First-principles data

Task: estimate the DFT (PBE) result for the (11-20) face of rhombohedral perovskite lanthanum gallium oxide (8.4 Å film).
Answer: surface energy 0.9 J/m²

Q: What does DFT-LDA give for the (100) face of tetragonal CHf<sub>4</sub>N<sub>2</sub> (No. 139) (4.5 Å film)?
A: The surface energy is 2.0 J/m².

Q: What does DFT (PBEsol) give for the (100) face of monoclinic Ge<sub>2</sub>NbSi<sub>2</sub>W (No. 12) (12.2 Å film)?
A: The surface energy is 2.0 J/m².

Task: estimate the DFT (PBEsol) result for the (11-20) face of trigonal CHfMoN (No. 156) (8.9 Å film).
Answer: surface energy 2.9 J/m²

Task: estimate the PET-OMat-S+D3(BJ) (machine-learned potential) result for the (110) surface of zinc-blende GaAs (F-43m) (16.3 Å film).
Answer: surface energy 0.8 J/m²
As measured, it has a surface energy of 0.76 J/m² ((110) face, fracture surface energy).

Task: estimate the DFT (PBEsol) result for the (010) face of orthorhombic In<sub>2</sub>O<sub>3</sub> (indium sesquioxide) (No. 60) (11.0 Å film).
Answer: surface energy 1.4 J/m²

Q: What does DFT (PBEsol) give for the (100) face of beta-NaFeO2-type zinc germanium dinitride (10.9 Å film)?
A: The surface energy is 1.8 J/m².

Task: estimate the DFT-LDA result for the (110) face of orthorhombic GeTe<sub>4</sub>Zr (No. 36) (7.7 Å film) (remark: doubtful: it includes the strain energy of another functional's geometry).
Answer: surface energy 0.7 J/m²

Task: estimate the PET-OMAD-S (machine-learned potential) result for the (110) face of tetragonal CuPtZr<sub>2</sub> (No. 123) (7.0 Å film).
Answer: surface energy 1.6 J/m²

Task: estimate the DFT (PBE) result for the (0001) face of rhombohedral Mo<sub>5</sub>W<sub>2</sub> (No. 166) (6.3 Å film) (remark: doubtful: it includes the strain energy of another functional's geometry).
Answer: surface energy 3.1 J/m²

Task: estimate the DFT (r2SCAN) result for the (100) face of orthorhombic CoRuSi<sub>2</sub>V<sub>2</sub> (No. 31) (5.5 Å film) (remark: doubtful: it includes the strain energy of another functional's geometry).
Answer: surface energy 2.8 J/m²

Task: estimate the DFT (PBE) result for the (100) face of tetragonal GeSiW (No. 107) (6.5 Å film) (remark: doubtful: it includes the strain energy of another functional's geometry).
Answer: surface energy 2.3 J/m²